First-principles data

## 3C-SiC (F-43m), interstitial As, charge +1, 2 unpaired electrons
r2SCAN + T-matrix results
remark: not checked against measurements; the defect's scattering is probably a little low; a weak resonance can come from the cell's size; leaves out scattering by the defect's spin or reorientation
phonon frequency at the scattering resonance: 4.8 THz